Calculated properties

Ce<sub>2</sub>AgP<sub>2</sub>N (C2/m) by r2SCAN -> ω<sub>p</sub> 0.32 eV, root mean square (RMS) electron velocity on the Fermi surface 0.26 ×10⁵ m/s, ρ<sub>0</sub> × λ 139 ×10⁻¹⁶ Ω m², ω<sub>p</sub>,min 0.22 eV, ω<sub>p</sub>,max 0.43 eV, electrical resistivity times electron mean free path (ρ·λ) for transport along the best axis 87.0 ×10⁻¹⁶ Ω m²
Sr<sub>2</sub>RhPdGa<sub>4</sub> (Amm2) by r2SCAN -> ω<sub>p</sub> 4.29 eV, root mean square (RMS) electron velocity on the Fermi surface 5.82 ×10⁵ m/s, ρ<sub>0</sub> × λ 16.4 ×10⁻¹⁶ Ω m², ω<sub>p</sub>,min 3.38 eV, ω<sub>p</sub>,max 4.84 eV, electrical resistivity times electron mean free path (ρ·λ) for transport along the best axis 13.5 ×10⁻¹⁶ Ω m²
Sr3IrGa (Pmmn) by r2SCAN -> ω<sub>p</sub> 2.95 eV, root mean square (RMS) electron velocity on the Fermi surface 4.25 ×10⁵ m/s, ρ<sub>0</sub> × λ 26.3 ×10⁻¹⁶ Ω m², ω<sub>p</sub>,min 1.60 eV, ω<sub>p</sub>,max 3.55 eV, electrical resistivity times electron mean free path (ρ·λ) for transport along the best axis 19.3 ×10⁻¹⁶ Ω m²
ZrNbIr<sub>6</sub> (P4/mmm) by r2SCAN -> ω<sub>p</sub> 5.25 eV, root mean square (RMS) electron velocity on the Fermi surface 5.91 ×10⁵ m/s, ρ<sub>0</sub> × λ 11.4 ×10⁻¹⁶ Ω m², ω<sub>p</sub>,min 5.08 eV, ω<sub>p</sub>,max 5.33 eV, electrical resistivity times electron mean free path (ρ·λ) for transport along the best axis 11.3 ×10⁻¹⁶ Ω m²